{"compound": "C10H10N2S6", "space_group": "P-1", "method": "r2SCAN+rVV10 shifted to the HSE06 gap", "refractive index (589 nm, 19° from c)": 2.35, "refractive index at 589 nm for light polarized at 25° to a": 1.87, "index of refraction at 19° to the b-axis for a wavelength of 589 nm": 2.57}
{"compound": "C8H16N2O2", "space_group": "P21/c", "method": "r2SCAN+rVV10 shifted to the HSE06 gap", "refractive index (589 nm, 42° from c)": 1.57, "refractive index along the b axis at 589 nm": 1.58, "refractive index at 589 nm for light polarized at 18° to a": 1.66}
{"compound": "Ni(SO4)2", "space_group": "C2/m", "method": "r2SCAN+U+rVV10 shifted to the HSE06 gap", "refractive index (589 nm, 40° from c)": 2.89, "refractive index along the b axis at 589 nm": 2.08, "refractive index at 589 nm for light polarized at 31° to a": 2.53}
{"compound": "Rb5Nb2S4Cl9", "space_group": "Immm", "method": "r2SCAN+rVV10 shifted to the HSE06 gap", "index of refraction for a-polarized light (589 nm)": 2.00, "refractive index along the b axis at 589 nm": 1.97, "RI at 589 nm (along c)": 2.13}
{"compound": "AlPS4", "space_group": "P-1", "method": "r2SCAN+rVV10 shifted to the HSE06 gap", "refractive index (589 nm, 43° from c)": 2.21, "index of refraction at 47° to the b-axis for a wavelength of 589 nm": 2.35, "refractive index at 589 nm for light polarized at 5° to a": 2.56}
{"compound": "C9H19O5P", "space_group": "P-1", "method": "r2SCAN+rVV10 shifted to the HSE06 gap", "refractive index (589 nm, 57° from c)": 1.63, "index of refraction at 33° to the b-axis for a wavelength of 589 nm": 1.64, "refractive index at 589 nm for light polarized at 22° to a": 1.65}
{"compound": "RuAsTe", "space_group": "P21", "method": "r2SCAN shifted to the HSE06 gap", "refractive index along the b axis at 589 nm": 4.92, "refractive index at 589 nm for light polarized at 49° to a": 4.95, "refractive index (589 nm, 26° from c)": 5.18}
{"compound": "FeTi4(PO4)6", "space_group": "P-1", "method": "r2SCAN+U shifted to the HSE06 gap", "refractive index (589 nm, 24° from c)": 1.93, "refractive index at 589 nm for light polarized at 32° to a": 1.93, "index of refraction at 44° to the b-axis for a wavelength of 589 nm": 1.94}